Simulation summary

We ran HSE06 on r2SCAN geometries on interstitial Li at the Ga core of the Lomer edge dislocation in cubic GaAs (F-43m, no. 216) (Burgers vector 1/2⟨110⟩, line along ⟨110⟩, glide plane (001), core structure: 5/7 ring, one defect per 16.0 Å of line) (remark: the same calculation in r2SCAN missed its lab check in Si; includes the potential of a charged line, which depends on the cell; the crystal between the cell's cores is strongly sheared) and found that its Eb to the dislocation (q = +1, Eb > 0 attractive) is 0.65 eV.